Calculated properties

r2SCAN on HSE06 geometries predicts that O-site S in bixbyite In2O3 (Ia-3) (charge +1, spin 1/2, about C1 symmetry, nucleus: In with 6 O at 2.16 to 2.23 Å, 3.5 Å from the atom with the most spin) (remark: this charge is never the stable one) has a C_Q(¹¹⁵In) of 156 MHz and a ∫(ρ↑ − ρ↓) dV over the atom's Voronoi cell of -0.004 electrons.